{"compound": "low-density amorphous InGaZnO4 (5.24 g/cm³)", "system": "O atom (bonded to 3 In and 1 Ga; 2.50 Å from the defect) at interstitial H (charge -1; as H on metal; nearest metals Ga at 1.6 Å, Zn at 2.4 Å, Zn at 2.4 Å, Zn at 2.8 Å and In at 3.0 Å)", "method": "r2SCAN", "remark": "not checked against measurements; a learned potential made the glass; usually not the lowest form at this charge; without the cell's charged background, about 0.2 eV higher per unit of positive charge; with the core hole its sign may differ", "initial-state O 1s binding-energy shift (relative to its element's mean in the defect-free film) [eV]": -0.39, "initial-state O 1s binding-energy shift (relative to the same atom without the defect) [eV]": -0.39}